{"compound": "CsLiCdO2", "space_group": "P-1", "system": "(010) slab, 11.2-Å-thick slab", "method": "BLYP+D3(BJ)", "electron affinity [eV]": 1.72}
{"compound": "AgPbSeF", "space_group": "P4/nmm", "system": "(101) slab, 11.2-Å-thick slab", "method": "MS1", "electron affinity [eV]": 3.88}
{"compound": "Cu2O", "space_group": "Pn-3m", "system": "(311) surface, 6.4 Å film", "method": "r²SCAN", "electron affinity [eV]": 4.04, "experiment": "Cu2O (cuprite, Pn-3m): electron affinity = 3.1 eV (300 K, approximate)"}
{"compound": "SbAsTe3", "space_group": "C2/m", "system": "ultrathin sheet, layer count 1", "method": "r²SCAN+D3(BJ)", "electron affinity [eV]": 4.27}
{"compound": "In4GaAs4Sb", "space_group": "Cm", "system": "(010) surface, 4.3 Å film", "method": "GGA-PBEsol", "electron affinity [eV]": 3.64}
{"compound": "Rb2PuCl6", "space_group": "P-3m1", "system": "(10-10) slab, 12.5-Å-thick slab", "method": "HSE", "electron affinity [eV]": 4.33}
{"compound": "PbCdSTe", "space_group": "R3m", "system": "(11-20) surface, 8.4 Å film", "method": "AM05", "electron affinity [eV]": 3.59}
{"compound": "Cd3Zn2SeTe4", "space_group": "Imm2", "system": "(100) surface, 8.8 Å film", "method": "MS0", "electron affinity [eV]": 3.72}
{"compound": "SrLaAgSe3", "space_group": "P21/m", "system": "(001) slab, 9.7-Å-thick slab", "method": "r²SCAN", "electron affinity [eV]": 3.35}
{"compound": "Ba2Cu2O3", "space_group": "C2/m", "system": "(100) slab, 19.4-Å-thick slab", "method": "SG4", "electron affinity [eV]": 1.61}
{"compound": "Li2PbGeS3Se", "space_group": "Cm", "system": "(010) slab, 13.8-Å-thick slab", "method": "HSE", "electron affinity [eV]": 2.84}
{"compound": "Tl2Cu2HfS4", "space_group": "C2/m", "system": "(010) surface, 5.6 Å film", "method": "N12", "electron affinity [eV]": 3.23}